DFT results

a-InGaZnO4, In atom (bonded to 6 O at 2.08 to 2.58 Å), pristine, quenched model 3 by r2SCAN with semicore states (remark: such values missed their lab check, which had only other elements; a learned potential made the glass) -> quadrupole coupling C_Q of ¹¹⁵In 443 MHz
reaction W(C2H4)(CO)4(g) → W(CO)4(g) + C2H4(g) by r2SCAN-D4//ωB97X-D3(BJ) (remark: not checked against measurements) -> bond dissociation energy at 0 K 1.79 eV
gas-phase dissociative electron attachment e⁻ + SnCl2(OtBu) → SnCl(OtBu) + Cl⁻ by r2SCAN-D4//ωB97X-D3(BJ) (remark: not checked against measurements) -> thermochemical threshold energy at 0 K -1.51 eV
CH3CH(CH2)CH3 transfer from adsorbed Ru(CH3CH(CH2)CH3)Cl(CO)3 to the Al-terminated RuAl(100) surface to leave adsorbed RuCl(CO)3 by harmonic transition-state theory on optB88-vdW//rev-vdW-DF2 (remark: the same calculation in rev-vdW-DF2 missed its lab check on barriers) -> log10 of the forward rate constant in s⁻¹ (200 °C) 8.3, log10 of the forward rate constant in s⁻¹ (300 °C) 9.2, log10 of the forward rate constant in s⁻¹ (400 °C) 9.9, log10 of the backward rate constant in s⁻¹ (300 °C, per site at unit coverages) 2.4
single Ta atom on S-deficient freestanding monolayer 1T-PtS2, with a closest pair of S atoms removed from the top and bottom surfaces, transition state for permeation through the layer by r2SCAN+rVV10 -> distance from the sheet's mid-plane 0.37 Å, Bader charge of Ta 1.84 e, Hirshfeld moment of Ta 0.16 μB, net spin moment 1 μB, shortest Ta-S distance 2.36 Å, shortest Ta-Pt distance 2.37 Å
Pt2Al3 (space group P-3m1), exchange of a host Pt atom with a neighboring Pt vacancy, jump vector (1, 1, 0) in fractional coordinates, jump length 4.21 Å by LAK + a wind-force scattering model (remark: the same calculation in r2SCAN missed its lab check; its sign is often wrong in transition metals; the jump passes through an intermediate minimum) -> electron-wind coefficient K, the wind's effective charge times the resistivity (negative if pushed along the electron flow) (current along the jump) -493 μΩ cm
Pt2Sn3 (space group P63/mmc), r2SCAN-optimized geometry by r2SCAN + spin-orbit coupling -> mean Fermi velocity 8.96 ×10⁵ m/s
amorphous In-Ga-Zn oxide (In:Ga:Zn = 2:1:2), O atom (neighbours Zn at 1.90 Å (which has 4 O), In at 2.13 Å (6 O), In at 2.15 Å (5 O); 3.86 Å from the defect) at an O vacancy holding one H (charge -1; as H on metal; the missing O was bonded to 3 In and 1 Ga; nearest metals Ga at 1.6 Å, In at 2.2 Å, In at 2.4 Å, In at 2.5 Å and Ga at 3.4 Å) by LAK on r2SCAN geometries (remark: such values missed their lab check; a learned potential made the glass; it may ionize in a larger cell; metals trap two of the electrons, and in HSE06 such forms are almost never as stable as charge +1; includes a lasting rearrangement of the glass) -> quadrupole coupling C_Q of ¹⁷O 4.18 MHz, field-gradient asymmetry η 0.35
a-InGaZnO (In:Ga:Zn = 1:1:4), O atom (bonded to 3 In and 1 Ga; 2.67 Å from the defect) at an O vacancy (charge 0; the missing O was bonded to 1 In, 1 Ga and 1 Zn; nearest metals In at 1.9 Å, Zn at 2.0 Å, Ga at 2.0 Å, Zn at 3.2 Å and Zn at 3.3 Å) by r2SCAN meta-GGA (remark: such values missed their lab check; a learned potential made the glass; it may ionize in a larger cell) -> quadrupole coupling C_Q of ¹⁷O -3.41 MHz, field-gradient asymmetry η 0.55
OH⁻ attack on GeH(SiH3)F–H (molecular model of SiGe) in water with rupture of the Ge–H bond, microsolvated by 3 extra waters, 1 mol/L etchant, associative route by ωB97M-V/C-PCM//B3LYP-D4 (remark: this method missed its lab check; ωB97M-V's barriers for Ge and SiGe are far above those from measured etch rates) -> Gibbs energy barrier at 25 °C (largest rise from the reactants or any minimum reached first) 104.2 kJ/mol, log10 of the Eyring rate per bond in s⁻¹ (25 °C, 1 mol/L of etchant) -5.5
Ru (space group P63/mmc), interstitial H at the I2 stacking fault on (0001) by r2SCAN meta-GGA (remark: not checked against measurements) -> segregation energy (on the lowest site in the fault, negative if bound) -0.183 eV
a-InGaZnO (In:Ga:Zn = 2:1:1), In atom (neighbours O at 2.10, 2.13, 2.15, 2.24 and 2.32 Å; nearest metal Ga at 3.04 Å; 2.23 Å from the defect) with the most spin in its sphere at an O vacancy (charge +1; the missing O was bonded to 2 In and 2 Zn; nearest metals Zn at 2.2 Å, In at 2.2 Å, In at 2.3 Å, Zn at 2.5 Å and Zn at 3.5 Å) by HSE06 on r2SCAN geometries (remark: not checked against measurements; a learned potential made the glass; it may ionize in a larger cell; this method's Ga and In couplings were 30 to 70% too small in two measured radicals; the isotropic part lacks core polarization; this form is never the stable one in HSE06) -> isotropic ¹¹⁵In hyperfine coupling 1409 MHz, principal ¹¹⁵In hyperfine value (smallest in size) 1377 MHz, principal ¹¹⁵In hyperfine value (middle in size) 1378 MHz, principal ¹¹⁵In hyperfine value (largest in size) 1471 MHz
combined attack of HF and H3O⁺ on a Sc(OH)F(H2O)-OSc(OH)2(H2O) cluster representing Sc2O3 with Sc–O bond rupture in aqueous medium, explicit solvation by 3 extra waters, 1 molar etchant in preassociated form, bond from metal to entering group formed first by r2SCAN-D4/SMD//B3LYP-D4 (remark: this method missed its lab check; includes the metal's uptake of water; the metal may hold too few waters; forms with a further bridge, which can be much lower, were left out) -> Gibbs energy of the reactant complex relative to the separated reactants (25 °C) -141.9 kJ/mol, Gibbs energy of the first transition state relative to the separated reactants (Sc-F forms, 25 °C) -137.1 kJ/mol, Gibbs energy of the intermediate relative to the separated reactants (with the bond whole and a new group other than water on the metal, 25 °C) -186.4 kJ/mol, Gibbs energy of the second transition state relative to the separated reactants (Sc-O breaks, 25 °C) -141.1 kJ/mol, Gibbs energy of the product complex relative to the separated reactants (25 °C) -170.0 kJ/mol
a-TiO2 slab with 4.1 surface OH per nm², reaction O-H* + Ru(cymene)(chd) → O-Ru(cymene)(chd·H)* (Ru(cymene)(chd) = (1,3-cyclohexadiene)(p-cymene)ruthenium), 1.46 nm² periodic slab model by r2SCAN+rVV10 (remark: not checked against measurements; one patch of a glass that a learned potential made) -> reaction energy (from the separated reactants to the adsorbed products) -1.79 eV
Mo (molybdenum) (space group Im-3m), substitutional Zr on the Mo site at the maximum of the generalized stacking fault energy (GSFE) curve for 1/2[1-11] slip on the (110) plane by RPBE on r2SCAN geometries (remark: not checked against measurements) -> segregation energy (on the site nearest the fault plane, negative if bound) -0.241 eV
a-HfO2 slab with 6.7 surface OH per nm², reaction O-H* + MoO2Cl2 → O-MoO2Cl* + HCl at a full inhibitor layer of 3-hexyne (bound by hexyne + H* → C6H11*; 2.5 per nm²), 1.19 nm² periodic slab model by rev-vdW-DF2//r2SCAN+rVV10 (remark: not checked against measurements; one patch of a glass that a learned potential made) -> reaction energy (from the separated reactants to the separated products) 0.46 eV
β-Si3N4 (space group P63/m), interstitial C, charge +3, spin 1/2, about Cs symmetry, nucleus: Si with 4 N at 1.72 to 1.75 Å, 4.32 Å from the atom with the most spin by r2SCAN on HSE06 geometries -> net spin on the atom (in its Voronoi cell) 0.006 electrons
otherwise H-covered 4H-SiC(0001) with bilayer steps, reaction CH3* → CH2* + H* (decomposition of an adsorbed fragment; the group's H moves to a surface C atom that is two bonds from its site) at two neighbouring atoms of a step's edge (C-CH3 and bare C), 2.62 nm² cell by rev-vdW-DF2//r2SCAN+rVV10 (remark: not checked against measurements) -> reaction energy -0.24 eV
solid Au(C11H20N2)(Me) (C11H20N2 has SMILES CC(C)(C)n1[c-][n+](C(C)(C)C)cc1), molecular solid crystallizing in P21/c, primitive cell containing 8 formula units by rev-vdW-DF2 (remark: this method missed its lab check on differences between like compounds; this functional's sublimation energies depend on the pseudopotentials) -> static sublimation energy (no vibrations) 117.3 kJ/mol, sublimation enthalpy at 298 K (estimated as the static energy minus 2RT) 112.4 kJ/mol, energy to separate the crystal into unrelaxed molecules 120.5 kJ/mol, energy change of a free molecule on relaxing from its shape in the crystal -3.1 kJ/mol
decomposition of adsorbed CHNH to adsorbed CNH and adsorbed H on the nitrogen-terminated (10-11) face of ε-TaN by harmonic transition-state theory on rev-vdW-DF2 (remark: this method missed its lab check on barriers) -> log10 of the forward rate constant in s⁻¹ (200 °C) -1.5, log10 of the forward rate constant in s⁻¹ (300 °C) 1.1, log10 of the forward rate constant in s⁻¹ (400 °C) 3.0, log10 of the backward rate constant in s⁻¹ (300 °C, per site at unit coverages) 2.1
(-111) surface of hydroxylated monoclinic ZrO2, 4.5 bridging OH groups per nm², following adsorption of 1.5 HCl per nm², in-plane supercell area: 1.33 nm2 by rev-vdW-DF2//r2SCAN+rVV10 (remark: a rebuilt layer, which a real surface needn't reach) -> shift of the vacuum level from the unmodified surface (against the potential deep in the slab) 0.45 eV
alpha-Al2O3 (space group R-3c), Re on Al's site by r2SCAN with HSE06 band edges -> zero phonon line (hole capture at charge 0) 4.80 eV, relaxation energy (hole capture at charge 0) 1.09 eV, mean phonon energy (hole capture at charge 0) 94 meV, lower bound on the Huang Rhys factor (hole capture at charge 0) 11.5, classical barrier to nonradiative capture (hole capture at charge 0) 3.18 eV, emission width at 300 K (hole capture at charge 0) 0.77 eV
near-interface Si dangling-bond defect (two Ge neighbors, one O neighbor) in HfO2/SiO2/strained Si0.75Ge0.25(001) (lattice-matched in plane to Si), 0.4 Å into the Si0.75Ge0.25 from interface 4, the lower (001) face of Si0.75Ge0.25 against SiO2, total charge 0, reaction: Si• + H2 → Si-H + H by r2SCAN+rVV10 (remark: one path at one site in one model; the released atom ends up bonded, not free; the same calculation in HSE06 missed its lab check) -> forward barrier 0.99 eV
H-terminated Si0.5Ge0.5(100)-(2×1) (one H per dimer atom), band of the Ge-H stretch of GeH bonded to two Ge and Si (one mode per cell) at the reacting site after the step Si-H* + Hf(NMe2)4 → Si-Hf(NMe2)3* + HNMe2, slab model with a cell area of 1.2 nm² by DFT (PBEsol) (remark: not checked against measurements; one random arrangement of the alloy; the product may have lower forms; rough, from few k-points) -> infrared intensity (per cell, summed over both in-plane directions) 57 km/mol
the gas-phase reaction HN(CH3)2 + SiH(OSiH3)3 → H2 + Si(OSiH3)3(N(CH3)2), second reactant: a molecular model of a hydride; surface modeled: silica by transition-state theory with Eckart tunneling on PBE0-D3(BJ)//ωB97X-D3(BJ) (remark: not checked against measurements) -> log10 of the rate constant in cm³ molecule⁻¹ s⁻¹ (100 °C, high-pressure limit) -29.2, log10 of the rate constant in cm³ molecule⁻¹ s⁻¹ (200 °C, high-pressure limit) -26.3, log10 of the rate constant in cm³ molecule⁻¹ s⁻¹ (300 °C, high-pressure limit) -24.4, log10 of the rate constant in cm³ molecule⁻¹ s⁻¹ (400 °C, high-pressure limit) -23.0
phosphosilicate glass (PSG) with P:Si = 1:8 (Si32P4O74 model), reaction Si-O + H2O → Si-OH + H-O of one molecule with one Si-O bond, for one 1.62 Å bond taken as typical, leaving O linking 2 Si at 148°, attacked Si 4-fold coordinated by O, before uptake of the gas molecule by r2SCAN+rVV10 (remark: the glass is a bond-switching model) -> Bader charge of the attacked Si 3.28 e, Bader charge of the leaving O -1.64 e
RhSi (rhodium monosilicide) (space group Pnma), substrate-free layer, 0.31 nm thick, parallel to the (010) plane, 2-layer slab at 300 K, current in the [001] direction by r2SCAN meta-GGA (remark: not checked against measurements; very sensitive to the Fermi level) -> ballistic conductance per width (Fermi level shifted by -0.2 eV) 3.77 G₀/nm, ballistic conductance per width (Fermi level shifted by -0.1 eV) 3.46 G₀/nm, ballistic conductance per width (Fermi level shifted by +0.1 eV) 1.72 G₀/nm, ballistic conductance per width (Fermi level shifted by +0.2 eV) 2.50 G₀/nm
the reaction Ti(NH3)Cl4* → Ti(HCl)(NH2)Cl3* on N/Ti-terminated TiN(100) by rev-vdW-DF2 (remark: this method missed its lab check) -> activation barrier from the adsorbed reactant 1.49 eV
elementary step CCN* + * → CN* + C* on Rh(211) by rev-vdW-DF2 (remark: this method missed its lab check) -> activation barrier from the adsorbed reactant 0.77 eV
the aqueous cleavage of the Ti-O bond of Ti(OH)3-OTi(OH)3 (a cluster model of TiO2) by NH3, 3 further explicit waters, etchant at 1 mol/L, a path on which the metal first binds the new group by ωB97M-V/C-PCM//B3LYP-D4 (remark: this method missed its lab check; includes the metal's uptake of water; the metal may hold too few waters; forms with a further bridge, which can be much lower, were left out) -> Gibbs energy of the reactant complex relative to the separated reactants (25 °C) -11.5 kJ/mol, Gibbs energy of the first transition state relative to the separated reactants (Ti-N forms, 25 °C) 29.6 kJ/mol, Gibbs energy of the first intermediate relative to the separated reactants (with the bond whole and a new group other than water on the metal, 25 °C) 4.0 kJ/mol, Gibbs energy of the second transition state relative to the separated reactants (H transfer, 25 °C) 43.3 kJ/mol, Gibbs energy of the second intermediate relative to the separated reactants (with the bond whole and a new group other than water on the metal, 25 °C) 18.0 kJ/mol, Gibbs energy of the third transition state relative to the separated reactants (Ti-O breaks, 25 °C) 45.5 kJ/mol
adatom of oxygen on the (110)-oriented niobium surface, O coverage 1.6 atoms/nm², lowest-energy site by rev-vdW-DF2 -> vibrational frequency of O in the fixed host (lowest of three modes) 275 cm⁻¹, vibrational frequency of O in the fixed host (middle of three modes) 380 cm⁻¹, vibrational frequency of O in the fixed host (highest of three modes) 457 cm⁻¹
W(110)-(2×1)-O (θ = 1/2, 3-fold hollow sites), surface W atom (bonded to O and 10 W; 1.2 Å below the surface's top heavy atom; one of 8 alike) by PBEsol ΔSCF on r2SCAN+rVV10 geometries (remark: its lab check passed, but had no case like this) -> core-level W 4f7/2 binding energy (from the Fermi level, calibrated to one measured line) 31.47 eV, core-level W 4f7/2 binding-energy shift (relative to the substrate's own line) 0.08 eV